Compound, Symmetry, Functional, Remark, Result, lab value
Lu3C2H, Immm, DFT-r2SCAN, -, N(E_F) 0.030 per eV per atom, -
GaPt4Ca2Si3, P-4m2, DFT-r2SCAN, -, N(E_F) 0.46 per eV per atom, -
AuCu3-type Bi3La, -, r2SCAN+rVV10, "metallic, and in good metals electrons carry most of the heat", K/μ 4.11; longitudinal wave speed c_L 2.75 km s⁻¹; shear wave velocity 1.18 km s⁻¹; mean sound velocity v_m 1.33 km s⁻¹; θ_Debye 126 K; minimum lattice thermal conductivity κ_min 0.29 W/mK, -
C5H15NO7P2, P-1, r2SCAN+rVV10, -, d_NN(H–O) 0.98 Å; d_NN(H–N) 1.03 Å; d_NN(C–H) 1.09 Å; d_NN(P–O) 1.49 Å, -
Y4BBr6, Pbam, r2SCAN+rVV10, -, ρλ figure of merit along the worst transport axis 468 ×10⁻¹⁶ Ω m², -
GaIr2MgSr2, Ibam, DFT-r2SCAN, -, Im ε_inter at ħω = 3 eV 12; Im ε_inter at ħω = 5 eV 3.3, -
MnSrTl2F6, Pmmn, r2SCAN+U, -, avg. Bader vol. (Tl) 30.0 Å³; avg. Bader vol. (Sr) 16.9 Å³; avg. Bader vol. (Mn) 9.8 Å³; avg. Bader vol. (F) 15.6 Å³, -
C6H2O2Cl4·3H2O, P-1, r2SCAN+rVV10 shifted to the HSE06 gap, -, lowest photon energy with direct absorption coefficient α_dir ≥ 1 μm⁻¹ 4.47 eV; calculated E_onset − E_g 0.38 eV; lowest photon energy with direct absorption coefficient α_dir ≥ 10 μm⁻¹ 4.60 eV; direct optical absorption coefficient α at λ = 589 nm 0.00 per μm; ideal PCE at 0.5 μm absorber thickness (direct transitions only) 0.0 %, -
Ga2O3, Pbcn, DFT-r2SCAN, -, ⟨q_Bader⟩(Ga) 1.99 e; ⟨q_Bader⟩(O) -1.33 e, -
In2NaRbBr6, R3, r2SCAN+rVV10, -, energy separation between the two highest valence bands 1.45 eV, -
Fe2C, Pnnm, DFT-r2SCAN, -, shear modulus μ 107 GPa; elastic modulus (E) 279 GPa; Poisson coefficient 0.30; mass per unit volume 7.24 g/cc; bulk modulus 238 GPa; universal anisotropy factor A_U 0.17, Fe2C (phase not stated): density = 7.16 g/cm³ (X-ray density)
NiSc3Y3Te2, P-62m, DFT-r2SCAN, -, atomic volume 24.3 Å³/atom, -